Formula, System, Method, Result
the second transition state in the aqueous cleavage of the Si-O bond of Si(OH)F2-OSiH3 (a cluster model of SiO2) by two HF, "3 further explicit waters, etchant at 1 mol/L, its parts already together, associative path; at this point: 2 H transfers", ωB97M-V/SMD//B3LYP-D4, Si-O Wiberg bond order (bond to the leaving group) 0.47; intrinsic atomic orbital charge on the central Si 2.01 e; intrinsic atomic orbital charge on the leaving O -0.91 e
the second transition state in the aqueous cleavage of the Si-O bond of Si(OSi(OH)3)(OH)2-OSi(OH)3 (a cluster model of SiO2) by H3PO4, "3 further explicit waters, etchant at 1 mol/L, associative path; at this point: Si-O breaks and H transfer", ωB97M-V/SMD//B3LYP-D4, Si-O Wiberg bond order (bond to the leaving group) 0.43; intrinsic atomic orbital charge on the central Si 1.88 e; intrinsic atomic orbital charge on the leaving O -0.94 e
intermediate in the aqueous cleavage of the Si-O bond of Si(OH)3-OSi(OH)3 (a cluster model of SiO2) by water (helped by HF), "3 further explicit waters, etchant at 1 mol/L, associative path; at this point: adduct", ωB97M-V/SMD//B3LYP-D4, Si-O Wiberg bond order (bond to the leaving group) 0.56; intrinsic atomic orbital charge on the central Si 1.88 e; intrinsic atomic orbital charge on the leaving O -1.04 e
second transition state in the aqueous cleavage of the Si-O bond of Si(OSiH3)3-OH (a cluster model of SiO2) by H2O2 (keeping its O-O bond), "3 further explicit waters, etchant at 1 mol/L, associative path; at this point: Si-O breaks", ωB97M-V/SMD//B3LYP-D4, Si-O Wiberg bond order (bond to the leaving group) 0.23; intrinsic atomic orbital charge on the central Si 1.89 e; intrinsic atomic orbital charge on the leaving O -0.74 e
the intermediate in the aqueous cleavage of the Si-O bond of Si(CH3)2(CH2OC(O)(C(CH3)(=CH2)))-OCH3 by acid hydrolysis with H3O⁺, "3 further explicit waters, etchant at 1 mol/L, associative path; at this point: adduct", ωB97M-V/SMD//B3LYP-D4, Si-O Wiberg bond order (bond to the leaving group) 0.42; intrinsic atomic orbital charge on the central Si 1.48 e; intrinsic atomic orbital charge on the leaving O -0.56 e
"intermediate in the aqueous cleavage of the Si-O bond of Si(OH)-O at a corner of the cage Si4O6, whose other corners bear H (a cluster model of SiO2) by HF2⁻", "3 further explicit waters, etchant at 1 mol/L, associative path; at this point: adduct", ωB97M-V/SMD//B3LYP-D4, Si-O Wiberg bond order (bond to the leaving group) 0.47; intrinsic atomic orbital charge on the central Si 1.90 e; intrinsic atomic orbital charge on the leaving O -1.03 e; Si-F Wiberg bond order (new bond) 0.52
third transition state in the aqueous cleavage of the Si-O bond of Si(CH2NH2)(OH)2-OSiH3 (a cluster model of a low-k film or a silane's monolayer) by water (helped by H3PO4), "3 further explicit waters, etchant at 1 mol/L, associative path; at this point: Si-O breaks and H transfer", ωB97M-V/SMD//B3LYP-D4, Si-O Wiberg bond order (bond to the leaving group) 0.43; intrinsic atomic orbital charge on the central Si 1.76 e; intrinsic atomic orbital charge on the leaving O -0.92 e
second transition state in the aqueous cleavage of the Si-O bond of Si(OSi(OH)3)2F-OSi(OH)3 (a cluster model of SiO2) by H3PO4, "3 further explicit waters, etchant at 1 mol/L, associative path; at this point: Si-O breaks and H transfer", ωB97M-V/SMD//B3LYP-D4, Si-O Wiberg bond order (bond to the leaving group) 0.38; intrinsic atomic orbital charge on the central Si 1.95 e; intrinsic atomic orbital charge on the leaving O -0.93 e
first transition state for Si-O bond cleavage by HF with H3O⁺ in the SiO2 cluster model Si(OSiH3)2(OH)-OH in water, "3 further explicit waters, etchant at 1 mol/L, its parts already together, associative path; at this point: Si-F forms and H transfer", ωB97M-V/SMD//B3LYP-D4, Si-O Wiberg bond order (bond to the leaving group) 0.71; intrinsic atomic orbital charge on the central Si 1.92 e; intrinsic atomic orbital charge on the leaving O -0.87 e; Si-F Wiberg bond order (forming bond) 0.19
second transition state of water attack on the SiO2 model cluster Si(OSiH3)2(OCH3)-OSiH3 in aqueous solution (Si–O cleavage pathway), "3 further explicit waters, in pure water, associative path; at this point: H transfer", ωB97M-V/SMD//B3LYP-D4, Si-O Wiberg bond order (bond to the leaving group) 0.56; intrinsic atomic orbital charge on the central Si 1.86 e; intrinsic atomic orbital charge on the leaving O -1.03 e
second transition state for Si–O bond cleavage in Si(OSiH3)(OH)2-OSiH3 (SiO2 cluster model) by NH3 in aqueous solution, "3 further explicit waters, etchant at 1 mol/L, associative path; at this point: Si-O forms", ωB97M-V/SMD//B3LYP-D4, Si-O Wiberg bond order (bond to the leaving group) 0.60; intrinsic atomic orbital charge on the central Si 1.82 e; intrinsic atomic orbital charge on the leaving O -1.03 e; Si-O Wiberg bond order (forming bond) 0.16
"1st TS of Si-O scission in SiO2 wet etching (etchant H3PO4, water solvent, cluster model Si(OSiH3)F2-OSiH3)", "3 further explicit waters, etchant at 1 mol/L, associative path; at this point: Si-O forms", ωB97M-V/SMD//B3LYP-D4, Si-O Wiberg bond order (bond to the leaving group) 0.75; intrinsic atomic orbital charge on the central Si 2.00 e; intrinsic atomic orbital charge on the leaving O -1.01 e; Si-O Wiberg bond order (forming bond) 0.21
first transition state in the aqueous cleavage of the Si-O bond of SiH2(OH)-OSiH3 (a cluster model of hydrogen silsesquioxane) by HF2⁻, "3 further explicit waters, etchant at 1 mol/L, associative path; at this point: Si-F forms", ωB97M-V/SMD//B3LYP-D4, Si-O Wiberg bond order (bond to the leaving group) 0.65; intrinsic atomic orbital charge on the central Si 1.36 e; intrinsic atomic orbital charge on the leaving O -1.01 e; Si-F Wiberg bond order (forming bond) 0.16
third intermediate in the aqueous cleavage of the Si-O bond of Si(OSi(OH)3)2F-OSi(OH)3 (a cluster model of SiO2) by water, "3 further explicit waters, in pure water, associative path; at this point: adduct", ωB97M-V/SMD//B3LYP-D4, Si-O Wiberg bond order (bond to the leaving group) 0.31; intrinsic atomic orbital charge on the central Si 1.95 e; intrinsic atomic orbital charge on the leaving O -0.86 e
second transition state for Si–O bond cleavage in the SiO2 cluster model Si(OSiH3)2(OH)-OSiH3 by HF and H3O⁺ in aqueous solution, "3 further explicit waters, etchant at 1 mol/L, its parts already together, associative path; at this point: H transfer", ωB97M-V/SMD//B3LYP-D4, Si-O Wiberg bond order (bond to the leaving group) 0.46; intrinsic atomic orbital charge on the central Si 1.92 e; intrinsic atomic orbital charge on the leaving O -0.91 e
the first transition state in the aqueous cleavage of the Si-O bond of Si(OSiH3)3-OH (a cluster model of SiO2) by HF with HCl, "3 further explicit waters, etchant at 1 mol/L, its parts already together, associative path; at this point: Si-F forms and H transfer", ωB97M-V/SMD//B3LYP-D4, Si-O Wiberg bond order (bond to the leaving group) 0.69; intrinsic atomic orbital charge on the central Si 1.90 e; intrinsic atomic orbital charge on the leaving O -0.85 e; Si-F Wiberg bond order (forming bond) 0.25
second transition state in the aqueous cleavage of the Si-O bond of Si(CH3)2(OSi(CH3)3)-OSi(CH3)3 by OH⁻, "3 further explicit waters, etchant at 1 mol/L, associative path; at this point: Si-O breaks", ωB97M-V/SMD//B3LYP-D4, Si-O Wiberg bond order (bond to the leaving group) 0.24; intrinsic atomic orbital charge on the central Si 1.65 e; intrinsic atomic orbital charge on the leaving O -1.03 e
the first intermediate in the aqueous cleavage of the Si-O bond of Si(OSiH3)2(OH)-OH (a cluster model of SiO2) by HF2⁻, "3 further explicit waters, etchant at 1 mol/L, associative path; at this point: adduct", ωB97M-V/SMD//B3LYP-D4, Si-O Wiberg bond order (bond to the leaving group) 0.66; intrinsic atomic orbital charge on the central Si 1.90 e; intrinsic atomic orbital charge on the leaving O -0.88 e; Si-F Wiberg bond order (new bond) 0.48
second transition state in the aqueous cleavage of the Si-O bond of Si(CH3)(OH)2-OSiH3 (a cluster model of a low-k organosilicate) by water (helped by ethylenediamine), "3 further explicit waters, etchant at 1 mol/L, associative path; at this point: Si-O breaks", ωB97M-V/SMD//B3LYP-D4, Si-O Wiberg bond order (bond to the leaving group) 0.24; intrinsic atomic orbital charge on the central Si 1.78 e; intrinsic atomic orbital charge on the leaving O -1.04 e
aqueous Si(OH)2-O in the ring Si(OH)2O(Si(OH)2O), before any attack on the bond shown by the dash, ωB97M-V/SMD//B3LYP-D4, Si-O Wiberg bond order (bond to the leaving group) 0.66; intrinsic atomic orbital charge on the central Si 1.97 e; intrinsic atomic orbital charge on the leaving O -1.06 e; HOMO energy -11.492 eV; LUMO energy (may be a diffuse state) 0.429 eV
"first intermediate in the aqueous cleavage of the Si-O bond of SiF-O at a corner of the cage Si4O6, whose other corners bear H (a cluster model of SiO2) by H3PO4", "3 further explicit waters, etchant at 1 mol/L, associative path; at this point: adduct", ωB97M-V/SMD//B3LYP-D4, Si-O Wiberg bond order (bond to the leaving group) 0.51; intrinsic atomic orbital charge on the central Si 1.91 e; intrinsic atomic orbital charge on the leaving O -1.02 e
third transition state in the aqueous cleavage of the Si-O bond of Si(OSiH3)F2-OSiH3 (a cluster model of SiO2) by F⁻, "3 further explicit waters, etchant at 1 mol/L, associative path; at this point: 3 H transfers", ωB97M-V/SMD//B3LYP-D4, Si-O Wiberg bond order (bond to the leaving group) 0.47; intrinsic atomic orbital charge on the central Si 1.91 e; intrinsic atomic orbital charge on the leaving O -0.98 e
the intermediate in the aqueous cleavage of the Si-O bond of Si(CH3)(OH)2-OSi(OH)3 (a cluster model of a low-k organosilicate) by HF, "3 further explicit waters, etchant at 1 mol/L, associative path; at this point: adduct", ωB97M-V/SMD//B3LYP-D4, Si-O Wiberg bond order (bond to the leaving group) 0.49; intrinsic atomic orbital charge on the central Si 1.83 e; intrinsic atomic orbital charge on the leaving O -1.03 e; Si-F Wiberg bond order (new bond) 0.46
second transition state in the aqueous cleavage of the Si-O bond of Si(OH)2(O⁻)-OSiH3 (a cluster model of SiO2 in an alkali) by HF, "3 further explicit waters, etchant at 1 mol/L, associative path; at this point: Si-O breaks", ωB97M-V/SMD//B3LYP-D4, Si-O Wiberg bond order (bond to the leaving group) 0.21; intrinsic atomic orbital charge on the central Si 1.94 e; intrinsic atomic orbital charge on the leaving O -1.04 e
second transition state in the aqueous cleavage of the Si-O bond of Si(OH)2-O in the ring Si(OH)2O(SiH2O)3 (a cluster model of SiO2) by water, "3 further explicit waters, in pure water, associative path; at this point: 2 H transfers", ωB97M-V/SMD//B3LYP-D4, Si-O Wiberg bond order (bond to the leaving group) 0.62; intrinsic atomic orbital charge on the central Si 1.87 e; intrinsic atomic orbital charge on the leaving O -1.01 e
second transition state for Si–O bond cleavage in Si(OH)3-OSiH3 (SiO2 cluster model) by H3PO4 in aqueous solution, "3 further explicit waters, etchant at 1 mol/L, associative path; at this point: H transfer", ωB97M-V/SMD//B3LYP-D4, Si-O Wiberg bond order (bond to the leaving group) 0.45; intrinsic atomic orbital charge on the central Si 1.87 e; intrinsic atomic orbital charge on the leaving O -0.91 e
the first intermediate in the aqueous cleavage of the Si-O bond of Si(OH)3-OH by HF with acetic acid, "3 further explicit waters, etchant at 1 mol/L, its parts already together, associative path; at this point: adduct", ωB97M-V/SMD//B3LYP-D4, Si-O Wiberg bond order (bond to the leaving group) 0.54; intrinsic atomic orbital charge on the central Si 1.92 e; intrinsic atomic orbital charge on the leaving O -0.88 e; Si-F Wiberg bond order (new bond) 0.49
second transition state in the aqueous cleavage of the Si-O bond of Si(OH)3-OSi(OH)3 (a cluster model of SiO2) by HF with HCl, "3 further explicit waters, etchant at 1 mol/L, its parts already together, associative path; at this point: H transfer", ωB97M-V/SMD//B3LYP-D4, Si-O Wiberg bond order (bond to the leaving group) 0.45; intrinsic atomic orbital charge on the central Si 1.93 e; intrinsic atomic orbital charge on the leaving O -0.95 e
first intermediate in the aqueous cleavage of the Si-O bond of Si(OSiH3)F2-OSiH3 (a cluster model of SiO2) by H3PO4 with H3O⁺, "3 further explicit waters, etchant at 1 mol/L, its parts already together, associative path; at this point: adduct", ωB97M-V/SMD//B3LYP-D4, Si-O Wiberg bond order (bond to the leaving group) 0.67; intrinsic atomic orbital charge on the central Si 1.96 e; intrinsic atomic orbital charge on the leaving O -1.00 e
"second transition state in the aqueous cleavage of the Si-O bond of Si-OH at a corner of the cage Si4O6, whose other corners bear H (a cluster model of SiO2) by F⁻", "3 further explicit waters, etchant at 1 mol/L, associative path; at this point: Si-O forms", ωB97M-V/SMD//B3LYP-D4, Si-O Wiberg bond order (bond to the leaving group) 0.65; intrinsic atomic orbital charge on the central Si 1.87 e; intrinsic atomic orbital charge on the leaving O -0.87 e; Si-O Wiberg bond order (forming bond) 0.11
"the first intermediate in the aqueous cleavage of the Si-O bond of C6H18O3Si3 (SMILES C[Si]1(C)O[Si](C)(C)[O:2][Si:1](C)(C)O1, between its mapped atoms) by acid hydrolysis with H3O⁺", "3 further explicit waters, etchant at 1 mol/L, associative path; at this point: adduct", ωB97M-V/SMD//B3LYP-D4, Si-O Wiberg bond order (bond to the leaving group) 0.72; intrinsic atomic orbital charge on the central Si 1.64 e; intrinsic atomic orbital charge on the leaving O -0.98 e
intermediate in the aqueous cleavage of the Si-O bond of Si(OSiH3)2(CH3)-OSiH3 (a cluster model of a low-k organosilicate) by H3PO4, "3 further explicit waters, etchant at 1 mol/L, associative path; at this point: adduct", ωB97M-V/SMD//B3LYP-D4, Si-O Wiberg bond order (bond to the leaving group) 0.64; intrinsic atomic orbital charge on the central Si 1.76 e; intrinsic atomic orbital charge on the leaving O -0.97 e